First-principles data

Compound & Symmetry & Functional & Result \\
\hline
CaNiZn & Imma & r2SCAN meta-GGA & interband ε2 (0.5 eV) 64; interband ε2 (0.75 eV) 46; interband ε2 (1 eV) 31; interband ε2 (1.25 eV) 22; interband ε2 (1.5 eV) 16; interband ε2 (2 eV) 14 \\
FeF6 & C2/c & r2SCAN+U+rVV10 & mean field temperature 94 K; Curie Weiss temperature 94 K \\
ordered CaRh2In0.5Ga1.5 & P-4m2 & r2SCAN meta-GGA & permittivity at 633 nm (ε1) -7.6; permittivity at 633 nm (ε2) 17 \\
Zn2Nb3Ti2 & C2/m & r2SCAN meta-GGA & formation energy -0.08 eV per atom \\